{"formula": "RbZnIn2Br5", "sg": "I4/mcm", "xc": "r²SCAN + SOC", "valence-band spin splitting Δv [meV]": 0.00, "linear-in-k valence-band spin-splitting parameter [eV Å]": 0.00, "energy separation of the spin-split conduction bands [meV]": 0.00, "linear spin-splitting coefficient of the conduction band [eV Å]": 0.00}
{"formula": "Y3Ag2In", "sg": "P4/mmm", "xc": "r²SCAN", "remark": "metallic, and in good metals electrons carry most of the heat", "electronic thermal conductivity LσT at room temperature (Wiedemann–Franz) [W/mK]": 19, "B/G ratio": 2.26, "longitudinal sound velocity [km/s]": 4.05, "transverse sound velocity [km/s]": 2.14, "average elastic wave velocity vm [km/s]": 2.39, "Debye temperature [K]": 244, "minimum phonon thermal conductivity [W/mK]": 0.55}
{"formula": "CuSnTe2", "sg": "P2/m", "xc": "r²SCAN+rVV10", "elastic stiffness C44 [GPa]": 16.2, "elastic stiffness C55 [GPa]": 20.0, "elastic stiffness C66 [GPa]": 16.3, "elastic stiffness C15 [GPa]": 2.5, "elastic stiffness C25 [GPa]": 10.9, "elastic stiffness C35 [GPa]": 0.5}
{"formula": "LaGaO3", "sg": "P4/mbm", "xc": "r²SCAN", "4p-projected electron count per Ga site in the occupied bands": 0.7, "normalized first moment of the occupied Ga 4p projected density of states about the VBM [eV]": -3.64, "2p-projected electron count per O site in the occupied bands": 4.9, "normalized first moment of the occupied O 2p projected density of states about the VBM [eV]": -1.90}